First-principles data

We ran HSE06-D3//r²SCAN+rVV10 on SOCl₂ on amorphous HfO₂ with 6.7 OH/nm² (not dissociated, surface concentration 0.84E14 cm-2) (remark: not checked against measurements; one small patch, and a learned potential made the glass; at best metastable, as a reacted form is lower in r2SCAN+rVV10) and found that its Ead (negative values indicate attraction to the surface) is -0.93 eV.
When O₃ adsorption on chlorinated rutile-phase TiO₂(110) (2.6 Cl_t and 2.6 Cl_br per nm²) (not dissociated, surface concentration 0.87E14 cm-2) is calculated with ωB97M-V//r²SCAN+rVV10 (remark: not checked against measurements; depends on the slab's thickness), the Ead (negative values indicate attraction to the surface) is -0.67 eV.
When ScCp3 adsorbed on α-cristobalite SiO2(101) with 4.9 single silanols per nm² (not dissociated, surface concentration 0.61E14 cm-2) is calculated with rev-vdW-DF2//r²SCAN+rVV10 (remark: the same calculation in r2SCAN+rVV10 missed its lab check; partly dissociated, with a bond stretched by over 18%), the Ead (negative values indicate attraction to the surface) is -1.09 eV.
When adsorbed H₂ on Rh(111) with preadsorbed Cl at 4.0 atoms/nm² (supercell area of 1.01 nm²) is calculated with r²SCAN+rVV10//rev-vdW-DF2 (remark: the same calculation in rev-vdW-DF2 missed its lab check on clean surfaces; the slab's lower magnetic state isn't used), the adsorption energy, with more negative values meaning stronger binding is -0.52 eV.
When CH₃CH₂CH₂CH₃ adsorbed on NiSi(111) exposing both Ni and Si atoms is calculated with RPBE//rev-vdW-DF2 (remark: the same calculation in rev-vdW-DF2 missed its lab check), the adsorption energy, with more negative values meaning stronger binding is 0.22 eV and the E_f (vs. CH₄(g), H₂(g)) is 2.60 eV.
We ran rev-vdW-DF2//r²SCAN+rVV10 on TiBr₄ on clean α-Al₂O₃(0001) (not dissociated, surface concentration 0.73E14 cm-2) (remark: not checked against measurements; partly dissociated, with a bond stretched by over 18%) and found that its Ead (negative values indicate attraction to the surface) is -2.98 eV.
We ran rev-vdW-DF2//r²SCAN+rVV10 on CF2 adsorbed on fluorinated bixbyite Y2O3(111), with 3.1 bridging F per nm² (coverage 0.52 per nm², intact) (remark: not checked against measurements; at best metastable, as a reacted form is lower in r2SCAN+rVV10) and found that its Ead (negative values indicate attraction to the surface) is -2.06 eV.
When SiCl₃N(C(CH₃)(NCH₃))(CH₃) on the CoSi(100) surface terminated by both Co and Si is calculated with r²SCAN+rVV10//rev-vdW-DF2 (remark: the same calculation in rev-vdW-DF2 missed its lab check; a lower, chelated state may have been missed; the slab's lower magnetic state isn't used), the adsorption energy, with more negative values meaning stronger binding is -1.51 eV and the formation energy w.r.t. CH₄(g), NH₃(g), SiH₄(g), HCl(g) and H₂(g) is 0.42 eV.
When HCl on amorphous Si₃N₄ bearing F and NH at 4.3 and 4.3 per nm², respectively (not dissociated, surface concentration 0.86E14 cm-2) is calculated with ωB97M-V//r²SCAN+rVV10 (remark: not checked against measurements; one small patch, and a learned potential made the glass; the surface is metastable, as it has a lower form), the Ead (negative values indicate attraction to the surface) is -0.37 eV.
We ran CCSD(T)-corrected RPA+rSE//r²SCAN+rVV10 on HCl on the 2×1 reconstructed Si(100) surface terminated by one F per dimer atom (not dissociated, surface concentration 0.85E14 cm-2) (remark: not checked against measurements) and found that its Ead (negative values indicate attraction to the surface) is -0.19 eV.
When adsorbed BHF₂ on W(110) is calculated with optB88-vdW//rev-vdW-DF2 (remark: the same calculation in rev-vdW-DF2 missed its lab check), the adsorption energy, with more negative values meaning stronger binding is -1.15 eV and the E_f [HF(g)/BH₃(g)/H₂(g) reference] is -4.15 eV.
We ran r²SCAN+rVV10 on GaEt3 adsorbed on a free monolayer of MoS2 (not dissociated, surface concentration 0.72E14 cm-2) (remark: not checked against measurements) and found that its Ead (negative values indicate attraction to the surface) is -0.72 eV.
We ran r²SCAN+rVV10 on HfCp2Cl2 adsorbed on Si0.5Ge0.5(100)-(2×1), with one H on each dimer atom (not dissociated, surface concentration 0.82E14 cm-2) (remark: not checked against measurements; one random arrangement of the alloy) and found that its Ead (negative values indicate attraction to the surface) is -0.59 eV.
We ran optB88-vdW//rev-vdW-DF2 on CO adsorbed on Si-terminated CoSi2(111) precovered with 3.6 CO per nm² (supercell area of 1.12 nm²) (remark: the same calculation in rev-vdW-DF2 missed its lab check on clean surfaces) and found that its adsorption energy, with more negative values meaning stronger binding is -0.85 eV and its change in adsorbate binding energy from the clean surface (positive = weakened, negative = strengthened) is 0.59 eV.
When adsorbed C₂H₄ on Ru(101̄1) is calculated with optB88-vdW//rev-vdW-DF2 (remark: the same calculation in rev-vdW-DF2 missed its lab check), the adsorption energy, with more negative values meaning stronger binding is -1.51 eV and the E_f (vs. CH₄(g), H₂(g)) is 0.81 eV.
When adsorbed H₂ on Ir(111) with preadsorbed F at 13.6 atoms/nm² (supercell area of 1.03 nm²) is calculated with r²SCAN+rVV10//rev-vdW-DF2 (remark: the same calculation in rev-vdW-DF2 missed its lab check on clean surfaces), the adsorption energy, with more negative values meaning stronger binding is -1.10 eV.
When NH2 adsorbed on TiN(111), with a full layer of O in the places of the next N (coverage 1.08 per nm², intact) is calculated with RPBE (remark: not checked against measurements; an idealized termination; a bond of the surface opens), the Ead (negative values indicate attraction to the surface) is -2.74 eV.
When SiMe3(OMe) adsorbed on diamond(100)-(2×1), with one H on each dimer atom (not dissociated, surface concentration 0.99E14 cm-2) is calculated with rev-vdW-DF2//r²SCAN+rVV10 (remark: not checked against measurements), the Ead (negative values indicate attraction to the surface) is -0.37 eV.
When adsorbed Cl atom on the bare (110) surface of In₀.₅Ga₀.₅As (0.69/nm² coverage) is calculated with ωB97M-V//r²SCAN+rVV10 (remark: the same calculation in r2SCAN+rVV10 missed its lab check; the alloy is an ordered stand-in), the Ead (negative values indicate attraction to the surface) is -2.53 eV and the E_ads (vs. ½ Cl₂) is -1.28 eV.
When GaCl₃ on pristine cubic (bixbyite) In₂O₃(111) (not dissociated, surface concentration 0.56E14 cm-2) is calculated with ωB97M-V//r²SCAN+rVV10 (remark: not checked against measurements; counts from the monomer, though the vapour can be largely dimers), the Ead (negative values indicate attraction to the surface) is -2.93 eV.
When CH₃CHCH₂ adsorbed on RhAl(110) exposing both Al and Rh atoms is calculated with r²SCAN+rVV10//rev-vdW-DF2 (remark: the same calculation in rev-vdW-DF2 missed its lab check), the adsorption energy, with more negative values meaning stronger binding is -1.19 eV and the E_f (vs. CH₄(g), H₂(g)) is 1.97 eV.
When Sn(tBu)(NMe2)3 adsorbed on bare Cu(111) (coverage 0.67 per nm², intact) is calculated with r²SCAN+rVV10 (remark: this method missed its lab check; partly dissociated, with a bond stretched by over 18%; at best metastable, as a reacted form is lower in r2SCAN+rVV10), the Ead (negative values indicate attraction to the surface) is -1.97 eV.
We ran r²SCAN+rVV10 on AlMe2Cl adsorbed on Mo(110), with half a layer of O in threefold hollows (2×1) (coverage 0.89 per nm², intact) (remark: not checked against measurements; counts from the monomer, though the vapour can be largely dimers; at best metastable, as a reacted form is lower in r2SCAN+rVV10) and found that its Ead (negative values indicate attraction to the surface) is -2.13 eV.
We ran r²SCAN+rVV10 on MoF₆ on an unpassivated Ge(100) wafer surface, p(2×2) with buckled dimers (not dissociated, surface concentration 0.78E14 cm-2) (remark: this method missed its lab check; partly dissociated, with a bond stretched by over 18%; the gap nearly closes, so it's sensitive to the cell and method) and found that its Ead (negative values indicate attraction to the surface) is -1.94 eV.